First-principles data

Formula; Space group; Method; Remark; Energy of mixing from Sn4SSe2Te and Ge4SSe2Te in the P4mm structure [meV/atom]
Sn3Ge5S2Se4Te2; I4mm; PET-OMat-S (machine-learned potential); doubtful: the cell and its end members may not have kept one structure; -11.96